Simulation summary

| compound | space group | method | formation energy from the elements [eV atom⁻¹] |
|---|---|---|---|
| VMn2Zn | P4/mmm | DFT (r2SCAN) | -0.3 |
| Ca2ClH3 | P-3m1 | DFT (r2SCAN) | -1.2 |